Simulation summary

compound & space group & functional & atomic volume [Å^3/atom] \\
\hline
TiFeCo4Si2 & P4/mmm & r2SCAN & 11.3 \\
AlSi$_{31}$C$_{28}$N$_{4}$ & P$\bar{4}$3m, cubic & r2SCAN & 10.2 \\
CaPt$_{2}$AuB & I4mm, tetragonal & r2SCAN & 16.2 \\
A15 Mo3Ge & Pm-3n & r2SCAN & 15.0 \\
LiNi$_{6}$O$_{7}$ & C2/m, monoclinic & r2SCAN & 8.8 \\
Sr2CdIrO6 & P21/c & r2SCAN & 13.6 \\
Y2PtO5 & C2/m & PBEsol & 13.4 \\
HfZrN$_{2}$ & P6$_{3}$/mmc, hexagonal & r2SCAN & 11.8 \\
Bi$_{2}$O$_{2}$Te (bismuth oxytelluride) & P$\bar{3}$m1, trigonal & r2SCAN & 21.1 \\
BaRh2Sb2 & I4/mmm & r2SCAN & 25.0 \\
CuMgAuSiTe$_{4}$ & I$\bar{4}$, tetragonal & HSE06+D3 & 27.6 \\
Pt$_{2}$HfAl & P6$_{3}$/mmc, hexagonal & r2SCAN & 16.9 \\